Computed values

Within HSE06 on r2SCAN+rVV10 geometries, Gd/Ta co-doped tetragonal Hf0.5Zr0.5O2 (P42/nmc) with 12.5% Gd and 12.5% Ta on the cation sites (zero pressure, one Hf12Zr12Gd4Ta4O64 SQS) (remark: not checked against measurements; 4f levels left out) is found to have a computed bandgap energy (counting any defect levels) of 5.5 eV.
Within r2SCAN+rVV10, Li-V co-doped wurtzite AlN with 4.17% Li and 4.17% V on the cation sites (zero pressure, one Al44Li2V2N48 SQS) is found to have an effective number of nearest neighbors of Al of 3.9, a mean bond length around Al of 1.886 angstrom, an effective number of nearest neighbors of Li of 3.9, a mean bond length around Li of 2.030 angstrom, an effective number of nearest neighbors of V of 3.9 and a mean bond length around V of 1.820 angstrom.
Within r2SCAN, cubic CaF2 (space group #225) (CaF2-type, under uniaxial tensile stress along [110]) is found to have an elastic strain energy per atom under a tensile strain of 1% of 0.4 meV per atom, an elastic strain energy per atom under a tensile strain of 2.5% of 2.6 meV per atom, an elastic strain energy per atom under a tensile strain of 5% of 10.0 meV per atom, an elastic strain energy per atom under a tensile strain of 7.5% of 21.6 meV per atom and an elastic strain energy per atom under a tensile strain of 10% of 36.8 meV per atom.
gas-phase negative ion formation via e⁻ + GeH3(CF3) → GeH2(CF3)⁻ + H was studied in PBE0-D3(BJ)//ωB97X-D3(BJ) (remark: not checked against measurements), where its thermodynamic threshold (T = 0 K) equals 1.15 eV.